| compound | system | theory | remark | result |
|---|---|---|---|---|
| α-cristobalite SiO2(101) with 4.9 OCH3 per nm² | etch step (*O)3Si(OCH3) + HF(g) + HF(g) → (*O)2SiF(OCH3) + *OH + HF(g) (HF breaking the Si-O back bond, with a second HF as the proton's relay), 1.63 nm² surface cell | RPBE//r2SCAN+rVV10 | r2SCAN+rVV10 missed its lab check on barriers | activation barrier (from the adsorbed state) 1.43 eV; transition-state energy (relative to the separated reactants) 0.95 eV; reverse barrier (from the adsorbed products) -0.12 eV |
| slab of Ge(100)-(2×1) with one OH and one H bonded to every dimer, OH lining one side of the row and H the other | etch step (*Ge)2(*GeH)Ge(OH) + HF(g) + H2O(g) → (*Ge)(*GeH)GeF(OH) + *GeH + H2O(g) (HF breaking the Ge-Ge back bond, with H2O as the proton's relay), reactive Ge, pre-reaction bond lengths O 1.80, Ge 2.44, Ge 2.45, Ge 2.52 Å, 2.44 Å bond broken, 1.28 nm² supercell | HSE06-D3(BJ)//r2SCAN+rVV10 with a ωB97M-V cluster correction | r2SCAN+rVV10 missed its lab check on barriers; a higher saddle may lie on the way | activation barrier (from the adsorbed state) 2.30 eV; transition-state energy (relative to the separated reactants) 0.85 eV; reverse barrier (from the adsorbed products) 1.46 eV |
| Si(100)-(2×1) passivated with one Cl per dimer atom (two per dimer) | etch step (*Si)2SiCl2 + Br(g) → (*Si)SiBrCl2 + *Si• (Br• breaking the Si-Si back bond; once the site has reacted with 1 Cl2), 1.18 nm² surface cell | rev-vdW-DF2//r2SCAN+rVV10 | r2SCAN+rVV10 missed its lab check on barriers; includes the strain of a crowded layer; semilocal DFT tends to lower or remove radicals' barriers; the path was followed in a higher electronic state | activation barrier (from the adsorbed state) 0.02 eV; reverse barrier 1.42 eV |
| β-Si3N4(0001) surface with 6.0 F atoms and 6.0 NH groups per nm² | etch step (*N)2(*NH)SiF + COF2(g) → (*N)2SiF2 + *NH(COF) (COF2 breaking the Si-N back bond (to *NH)), 1.50 nm² surface cell | HSE06-D3(BJ)//r2SCAN+rVV10 | r2SCAN+rVV10 missed its lab check on barriers | activation barrier (from the adsorbed state) 2.81 eV; transition-state energy (relative to the separated reactants) 2.51 eV; reverse barrier 0.76 eV; overall barrier (largest rise from any state to a later one) 2.81 eV |
| bare (111)-oriented bixbyite In2O3 surface | etch step CCl4(g) → CCl3 (near the surface, with no covalent bond to it) + Cl (on 2 In), where the CCl3 is held as a cation (CCl4 breaking its C-Cl bond), 1.78 nm² surface cell | rev-vdW-DF2//r2SCAN+rVV10 | not checked against measurements | activation barrier (from the adsorbed state) 0.56 eV; transition-state energy (relative to the separated reactants) -0.16 eV; reverse barrier 0.19 eV; overall barrier (largest rise from any state to a later one) 0.56 eV |
| hydroxylated m-ZrO2(-111), 2.3 terminal OH, 2.3 bridging OH and 2.3 H2O nm⁻² | etch step HBr(g) → Br (on 1 Zr) + H (on 1 O) (HBr splitting its H-Br bond, starting over Zr and O), 1.33 nm² surface cell | r2SCAN+rVV10 | not checked against measurements | activation barrier (from the adsorbed state) 0.07 eV; transition-state energy (relative to the separated reactants) -0.36 eV; reverse barrier 1.30 eV; overall barrier (largest rise from any state to a later one) 0.07 eV |